Formula	Space group	System	Method	Density of states within about 0.4 eV of the Fermi level [states/eV per atom]	Spin polarisation near the Fermi level [%]	Largest spin moment on one atom [μB]	Uniaxial stress, positive in tension [GPa]
scandium iron carbide Sc₂Fe₁₇C₃	No. 166	under uniaxial strain of +2.4% in the [0001] direction	GGA-PBEsol	1.033	-7.59	2.352	6.272